With r2SCAN with HSE06 band edges, we obtain for N on S's site in La3CuSiS7 [P63] (site 6c at 0.12 0.59 0.28) an emission width at 300 K (electron capture at charge 0) of 0.33 eV.

Calculations on Ba vacancy in BaNbSbO6 [P-31c] with r2SCAN with HSE06 band edges (remark: further charges may be stable) yield an emission width at 300 K (electron capture at charge -1) of 0.77 eV.

Calculations on a hydrogen interstitial defect in cubic HfV₂O₇ [Pa3̄, #205] with r2SCAN with HSE06 band edges yield an emission width at 300 K (hole capture at charge 0) of 0.77 eV.

With DD-RSH-CAM, we obtain for sodium replacing gallium in GaAs (remark: further charges may be stable) an emission width at 300 K (hole capture at charge -2) of 0.25 eV.

With r2SCAN+rVV10 with HSE06 band edges, we obtain for nitrogen replacing selenium in Al₂Se₃ [Cc, #9] (site 4a at 0.16 0.08 0.38) (remark: further charges may be stable) an emission width at 300 K (electron capture at charge 0) of 0.33 eV.

Calculations on In on Zn's site in ZnAl2Te4 [I-4] with r2SCAN+rVV10 with HSE06 band edges (remark: further charges may be stable) yield an emission width at 300 K (hole capture at charge -1) of 0.42 eV.

Calculations on a vacancy on the carbon sublattice in Al₃BC₃ [P6₃cm, #185] (site 6c at 0.33 0 0.02) with r2SCAN with HSE06 band edges (remark: further charges may be stable) yield an emission width at 300 K (hole capture at charge +1) of 0.38 eV.

Calculations on a native silicon interstitial in NaCa₂Si₃O₈(OH) [P1̄, #2] with r2SCAN with HSE06 band edges yield an emission width at 300 K (hole capture at charge +1) of 0.95 eV.

Calculations on a vacancy on the germanium sublattice in Ge₅Si₁₁ [Cm, #8] (site 2a at 0.87 0 0.06) with r2SCAN with HSE06 band edges yield an emission width at 300 K (hole capture at charge -1) of 0.23 eV.

Calculations on titanium replacing hafnium in o-HfO₂ [Pca2₁, #29] with r2SCAN with HSE06 band edges (remark: further charges may be stable) yield an emission width at 300 K (hole capture at charge -1) of 0.64 eV.

With r2SCAN+rVV10 with HSE06 band edges, we obtain for Al on Zn's site in La3ZnGaSe7 [P63] an emission width at 300 K (electron capture at charge +1) of 0.41 eV.

With r2SCAN with HSE06 band edges, we obtain for a vacancy on the sulfur sublattice in Bi₂MgS₄ [C2/m, #12] (site 4i at 0.17 0 0.68) (remark: further charges may be stable) an emission width at 300 K (hole capture at charge 0) of 0.38 eV.